DFT results

an antiparallel bilayer of WS2 on MoS2 midway between AbA BaB and AbA CbC stacking (sites lettered from the bottom, anions in capitals, strained to a common lattice, doped by two symmetric gates, carriers at 300 K, atoms held fixed) was studied in rev-vdW-DF2 with spin-orbit coupling (remark: not checked against measurements), where its electronic free energy relative to AbA BaB stacking with 3×10¹³ holes per cm² equals 22.46 meV per unit cell, its electronic free energy relative to AbA BaB stacking with 1×10¹³ holes per cm² equals 22.00 meV per unit cell, its electronic free energy relative to AbA BaB stacking with 0.3×10¹³ holes per cm² equals 21.76 meV per unit cell, its electronic free energy relative to AbA BaB stacking with no carriers equals 21.65 meV per unit cell, its electronic free energy relative to AbA BaB stacking with 0.3×10¹³ electrons per cm² equals 21.67 meV per unit cell and its electronic free energy relative to AbA BaB stacking with 1×10¹³ electrons per cm² equals 21.76 meV per unit cell.